DFT results

Pb2CuO2Br (R-3m) was studied in PBE+U, where its volume equals 23.2 Å³ per atom.